Computed values

According to r2SCAN, Mo diffusion along the Σ11 symmetric tilt grain boundary of fcc Rh with boundary plane (113) and tilt axis [1-10] (remark: this method missed its lab check) has a substitutional molybdenum energy relative to the most stable molybdenum state there of 0.00 eV and an energy of substitutional Mo paired with an Rh-site vacancy, relative to the lowest-energy Mo state there of 1.47 eV.